We ran DFT-PBEsol on Ni6Pd5Mn [Pmm2] (remark: doubtful) and found that its total magnetic moment per atom is 0.75 μ_B/atom.